First-principles data

With GGA-PBEsol, we obtain for the band of the Mo-Cl stretch of Cl bonded to Mo (one mode per cell) at the reacting site before the step MoO2Cl* → MoO2* + Cl* (earlier: MoO2Cl2 dissociates at its bond to Cl) on pristine W(110) (in-plane cell area of 1.1 nm²) (remark: other bonds also changed, which the equation doesn't show) a mean length of the stretching bonds of 2.277 Å.
Calculations on the protolysis reaction ZrCl4(g) + (CH3)2NNH2(g) → Zr(CH3N(CH3)NH)Cl3(g) + HCl(g) with transition-state theory with Eckart tunneling on r²SCAN-D4//ωB97X-D3(BJ) (remark: the same calculation in ωB97M-V missed its lab check on rates) yield a log10 of the rate constant in cm³ molecule⁻¹ s⁻¹ (100 °C, high-pressure limit) of -16.2, a log10 of the rate constant in cm³ molecule⁻¹ s⁻¹ (200 °C, high-pressure limit) of -15.9, a log10 of the rate constant in cm³ molecule⁻¹ s⁻¹ (300 °C, high-pressure limit) of -15.6 and a log10 of the rate constant in cm³ molecule⁻¹ s⁻¹ (400 °C, high-pressure limit) of -15.5.
With r²SCAN+rVV10, we obtain for polar o-Hf0.75Zr0.25O2 with 6.25% of the cations replaced by Sr and 3.12% of the O sites left vacant as compensation (fully relaxed, one Hf23Zr7Sr2O62 SQS, uniform switching through the tetragonal P4_2/nmc structure) (remark: this method missed its lab check; the tetragonal structure is distorted; real films switch at far lower fields) an intrinsic coercive field from the path's steepest slope (forward) of 14.6 MV/cm and an intrinsic coercive field from the path's steepest slope (backward) of 8.7 MV/cm.
Calculations on the reaction Hf* + 4 F* + 4 C2H6(g) → Hf vacancy + Hf(C2H5)4(g) + 4 HF(g) at a top Hf atom (originally bonded to 6 F) on non-crystalline HfF4 (surface area of 1.39 nm² per cell) with RPBE//r²SCAN+rVV10 (remark: r2SCAN+rVV10 missed its lab check on which materials etch; one site of one small amorphous model) yield an overall reaction energy per atom removed of 10.85 eV.
With r²SCAN, we obtain for the oxygen vacancy near the interface of a HfO2/SiO2 bilayer on (001)-oriented Si0.5Ge0.5 strained to the lattice parameter of Si (1.1 Å into the amorphous SiO2 from interface 1, the upper (001) face of Si0.5Ge0.5 against SiO2, total charge 0, reaction: Si-Si + H2O → Si-OH + H-Si) (remark: one path at one site in one model; may include a change elsewhere in the stack; not checked against measurements) a forward barrier of 0.50 eV, a reverse barrier of 2.70 eV and a reaction energy (final less initial state) of -2.20 eV.
Calculations on Zr on La's site next to a vacancy of O in hexagonal La2O3 (P-3m1) (charge +2, spin 1/2, on the O site with 4 La at a mean 2.39 Å, about C3v symmetry, nucleus: La with 7 O at 2.37 to 2.72 Å, 3.92 Å from the atom with the most spin, mean of 3 alike) with HSE (remark: hardly checked against measurements for such a metal; the orbital term is left out, and may be large; the isotropic part lacks core polarization) yield an isotropic ¹³⁹La hyperfine coupling a of 17.6 MHz and an axial ¹³⁹La hyperfine coupling b (A∥ = a + 2b) of 0.33 MHz.
Calculations on SiHI2 adsorbed on Si-terminated tetragonal MoSi2(112) precovered with 3.6 (Cp) per nm² (in-plane cell area 1.65 nm²) with RPBE//rev-vdW-DF2 (remark: the same calculation in rev-vdW-DF2 missed its lab check on clean surfaces; the layer rearranges into a higher form than its reference, and a lower one may exist; an adsorbed state may be short-lived; the search may have missed a lower arrangement of the layer; the clean surface's cell may differ in width) yield a change in adsorption energy from the clean surface (positive if weaker) of 2.01 eV.
With HSE06 on r²SCAN geometries, we obtain for an O atom (bonded to 1 In and 3 Ga; 2.74 Å from the defect) at an O vacancy holding one H (charge -1; as H on metal; the missing O was bonded to 3 In and 1 Ga; nearest metals In at 1.9 Å, In at 2.0 Å, Ga at 2.1 Å, In at 2.7 Å and Ga at 3.7 Å) in indium gallium oxide (amorphous, 3 In per 1 Ga) (remark: such values missed their lab check; a learned potential made the glass; it may ionize in a larger cell; metals trap two of the electrons, and in HSE06 such forms are almost never as stable as charge +1) a quadrupole coupling C_Q of ¹⁷O of 2.35 MHz.